Computed values

1. trigonal GeTi6 in #157: DFT-r2SCAN ΔEf -0.2 eV/atom
2. Zn4CoMnGe3Te9 in Cm: DFT-r2SCAN ΔEf -0.3 eV/atom
3. SrCo2GeO6 in I4mm: r2SCAN+U ΔEf -1.7 eV/atom
4. HgAlSiSb3 in Pm: r2SCAN+rVV10 ΔEf 0.0 eV/atom
5. Al3TiO6 in R32: DFT-r2SCAN ΔEf -3.2 eV/atom
6. trigonal Na3Os5Pb2 in #164: DFT-r2SCAN ΔEf 0.0 eV/atom
7. hexagonal As4InLaMg3 in #186: r2SCAN+rVV10 ΔEf -0.9 eV/atom
8. monoclinic InNbTe3 in #7: r2SCAN+rVV10 ΔEf -0.5 eV/atom
9. BaB2C4 in C2: SCAN ΔEf -0.3 eV/atom
10. tetragonal Hg2PoS in #122: r2SCAN+rVV10 ΔEf -0.1 eV/atom
11. tetragonal CdNiPt2 in #123: DFT-r2SCAN ΔEf -0.2 eV/atom
12. monoclinic MnO5V4 in #12: r2SCAN+U ΔEf -2.1 eV/atom
13. CaAu3BiF2 in P4mm: DFT-r2SCAN ΔEf -1.4 eV/atom
14. tetragonal Fe4Ge3Hf2Nb2Si4 in #139: DFT-r2SCAN ΔEf -0.5 eV/atom
15. orthorhombic BBe2LiO4 in #31: DFT-r2SCAN ΔEf -2.8 eV/atom
16. Ni5Ga2P in Pbam: DFT-r2SCAN ΔEf -0.4 eV/atom
17. CoRh in P63/mmc: DFT-r2SCAN ΔEf 0.0 eV/atom
18. orthorhombic Co3La2 in #64: DFT-r2SCAN ΔEf 0.0 eV/atom
19. tetragonal CaIn2Te4 in #125: DFT-r2SCAN ΔEf -0.8 eV/atom
20. tetragonal CaFe3RuSi4Sr in #129: DFT-r2SCAN ΔEf -0.4 eV/atom
21. orthorhombic CuGa2N5Si2 in #33: DFT-r2SCAN ΔEf -0.8 eV/atom
22. hexagonal Cs2S in #194: r2SCAN+rVV10 ΔEf -1.1 eV/atom; vs experiment: Cs2S (Pnma): formation enthalpy -339 kJ/mol (298 K)
23. tetragonal In2Si2Sn3 in #139: DFT-r2SCAN ΔEf 0.3 eV/atom
24. monoclinic CoCuMgNiSe4 in #11: r2SCAN+rVV10 ΔEf -0.5 eV/atom
25. ScHfMnBe in F-43m: DFT-r2SCAN ΔEf 0.1 eV/atom
26. orthorhombic At in #63, spin polarization neglected: r2SCAN+rVV10 ΔEf 0.0 eV/atom
27. monoclinic O4Sn3 in #14: r2SCAN+rVV10 ΔEf -1.6 eV/atom
28. tetragonal Hf4S5 in #87: r2SCAN+rVV10 ΔEf -1.6 eV/atom
29. PtSi2P4 in P21/c: r2SCAN+rVV10 ΔEf -0.3 eV/atom
30. monoclinic GaO4Sc2 in #15: DFT-r2SCAN ΔEf -3.2 eV/atom
31. tetragonal AlBi2In in #122: r2SCAN+rVV10 ΔEf 0.0 eV/atom
32. BeAl2SiN4 in Pmn21: DFT-r2SCAN ΔEf -1.5 eV/atom